Within AM05, Zr2SiGe3 in C2, #5 is found to have a density of states within about 0.2 eV of the Fermi level of 0.337 states/eV per atom.
Ag2InGaO4 in P312 was studied in MACE-MPA-0 (machine-learned potential), where its volume equals 13.9 Å³/atom.
Within HSE06, BaZnCd6 in P4/mmm is found to have a formation energy of -0.16 eV/atom.
Within PET-OMAD-S (machine-learned potential), Pb7STe6 in R-3m, #166 is found to have a lowest optical phonon at the zone centre (negative if imaginary) of 22.91 cm⁻¹.
TiRhCoGa in I-4m2, #119 was studied in PBEsol, where its density of states within about 0.4 eV of the Fermi level equals 0.619 states/eV per atom and its largest spin moment on one atom equals 0.903 μB.
In5Ga3P4As4 in R3m, #160 was studied in PET-MAD-S 1.6 (machine-learned potential), where its volume equals 25.0 Å³/atom.
GaAlP2 in P3m1, #156 (+2% biaxial strain in (0001), no Poisson relaxation) was studied in GLLB-SC, where its hole mass (harmonic mean over directions) equals 0.328 m_e.
Within PBEsol, CoPt2Ni5 in I4/mmm, #139 (ε_[001] = +0.75%, uniaxial) is found to have a lattice constant a of 3.685 Å, a lattice constant c of 13.81 Å, a density of 13.15 g/cm³, a mean distance to the nearest neighbour of 2.478 Å, a shortest distance from Pt to its first shell of neighbours of 2.605 Å and a longest distance from Pt to its first shell of neighbours of 2.632 Å.
Within r2SCAN, Sc5SeS4 in Immm is found to have a density of states within about 0.2 eV of the Fermi level of 0.545 states/eV per atom, a shear modulus (Hill average) of 56.39 GPa, a Young's modulus (Hill average) of 142.9 GPa, a Poisson's ratio (Hill average) of 0.267, a longitudinal speed of sound in a polycrystal of 6.707 km/s and a transverse speed of sound in a polycrystal of 3.783 km/s.
Zr2PdCu in P4/mmm, #123 was studied in WC, where its formation energy equals -0.38 eV/atom.
Sc2PtAl4Ge2 in I4/mmm, #139 was studied in PBEsol, where its volume equals 17.7 Å³/atom.
As measured, MgTiO3 (geikielite, ilmenite type, R-3) has a density of 3.896 g/cm³ (299 K, X-ray diffraction). MgTiO3 (magnesium titanium trioxide) in P4mm, #99 was studied in r²SCAN+D3(BJ), where its lattice constant a equals 3.685 Å, its lattice constant c equals 4.494 Å, its density equals 3.271 g/cm³ and its mean distance to the nearest neighbour equals 1.875 Å.
CsScTe2 in P63/mmc, #194 was studied in LDA, where its hole mass (harmonic mean over directions) equals 0.314 m_e.
NiTiO3 (nickel titanium trioxide) in R3, #146 was studied in rigid-ion Morse (force field), where its bulk modulus equals 172 GPa.
Within SevenNet-0 (machine-learned potential), SrNb2O6 (strontium metaniobate) in P-31m, #162 (-1.6% (0001) biaxial strain) is found to have an energy relative to the unstrained cell of 5.202 meV/atom and a mean in-plane stress, positive in tension of -3.458 GPa.
Ti3Sn in Pm-3m, #221 (+1.2% (110) biaxial strain) was studied in MS-B86bl, where its calculated band gap equals 0.00 eV.
Within r2SCAN, Mn3CP in Cmcm, #63 is found to have a density of 6.419 g/cm³, a mean distance to the nearest neighbour of 2.048 Å, a lattice constant a of 3.018 Å, a lattice constant b of 9.831 Å, a lattice constant c of 7.247 Å and a mean distance from the Mn site to its 2 nearest neighbours of 2.006 Å.
Within LDA, K2BiRuO6 in Fm-3m, #225 (with the lattice vectors of K2NbRuO6) is found to have a density of states within about 0.2 eV of the Fermi level of 0.403 states/eV per atom, a spin polarisation near the Fermi level of 31.77 % and a largest spin moment on one atom of 1.508 μB.
Within PBEsol, Nb6InGa in Pm-3 (remark: doubtful: the cell's symmetry or starting geometry may have kept it from a lower structure) is found to have a density of states within about 0.2 eV of the Fermi level of 1.433 states/eV per atom.
Within BEEF-vdW, TiPtAg2 in P21/m, #11 (remark: doubtful: it includes the strain energy of another functional's geometry) is found to have a formation energy of -0.26 eV/atom.
Within HSE06, Ba2PtCuSb2 in P-6m2, #187 is found to have a lowest optical phonon at the zone centre (negative if imaginary) of 45.64 cm⁻¹.
Within rMS-RPBEl, RhSnTe in P21/c, #14 (at 1.5 gigapascals) is found to have a calculated smallest direct gap of 0.427 eV.
B4P3As in P3m1, #156 was studied in evGW0@r²SCAN, where its calculated band gap equals 1.68 eV.
ScBr2I in C2/m, #12 was studied in r²SCAN+D3(BJ), where its volume equals 33.3 Å³/atom.
Ag3TlTiS4 in P-43m, #215 was studied in RS-DDH, where its calculated band gap equals 2.66 eV.
Within PBEsol, FeNi2B in Pnma, #62 is found to have a lattice constant a of 5.229 Å, a lattice constant b of 6.572 Å, a lattice constant c of 4.323 Å, a density of 8.227 g/cm³, a mean distance to the nearest neighbour of 2.022 Å and a shortest distance from Ni to its first shell of neighbours of 2.010 Å.
Ti5CoSi2 in P-4m2, #115 was studied in PET-OMat-S (machine-learned potential) (remark: without LO-TO splitting), where its highest zone-center phonon frequency equals 332 cm-1.
Within MACE-MPA-0 (machine-learned potential), Mg7Pb in P-6m2, #187 is found to have an elastic constant C44 of 14.72 GPa, a Poisson's ratio (Hill average) of 0.322, a longitudinal speed of sound in a polycrystal of 4.119 km/s, a transverse speed of sound in a polycrystal of 2.110 km/s and an elastic Debye temperature of 245.4 K.
Mo3Co3Cu in R3m, #160 (at 12 gigapascals) was studied in EAM (force field), where its volume equals 12.8 Å³/atom.
Cs2CrBr6 in Fm-3m (+2% uniaxial strain along [110]) was studied in optB88-vdW, where its density of states within about 0.2 eV of the Fermi level equals 1.226 states/eV per atom, its spin polarisation near the Fermi level equals 60.72 %, its largest spin moment on one atom equals 2.508 μB, its energy relative to the unstrained cell equals 0.847 meV/atom and its uniaxial stress, positive in tension equals 0.413 GPa.
Within N12, CoSi (cobalt monosilicide) in C2/m, #12 is found to have a density of states within about 0.2 eV of the Fermi level of 0.492 states/eV per atom.
Within r2SCAN, HfZr4N4 in I4/m, #87 is found to have a volume of 13.3 Å³/atom.